Crystal; System; Theory; Remark; ⟨B–X–B⟩ angle (B = octahedral cation, X = bridging anion) [deg]; Maximum lattice angle deviation from 90° [deg]
CaTiO3 (perovskite, 8 f.u. cell, 1 Sr in place of Ca, 1 Zr in place of Ti); one quasirandom arrangement, vanishing stress tensor, sp. gr. P1, pseudocubic directions labeled so that a ≤ b ≤ c; r²SCAN+rVV10; "not checked against measurements; the perovskite cell's tilts and polarity may come from its cation order"; 154.4; 0.8